DFT results

## initially bare monoclinic HfO2(-111), after adding 10.7 HF per nm², one impact of a neutral 25 eV Ar atom, incidence along the normal, b = 1.08 Å to F at height 1.5 Å above the top and b = 1.79 Å to F at height 0.9 Å above the top, aimed 0.1 Å from the highest Hf atom, slab at 0 K, depths referenced to the host's highest atom, positive below, negative above
r2SCAN molecular dynamics results
remark: one trajectory, not a mean
projectile–nearest-atom separation at 44 fs: 2.13 Å
projectile–nearest-atom separation at 57.5 fs: 2.90 Å
projectile–nearest-atom separation at 71 fs: 3.55 Å
projectile–nearest-atom separation at 83.6 fs: 4.10 Å